Simulation summary

HfGeZrTiO8 [P2] by HSE06 (remark: doubtful: it includes the strain energy of another functional's geometry) => energy of mixing from Hf2ZrTiO8 and Ge2ZrTiO8 in the P2 structure 7.359 meV/atom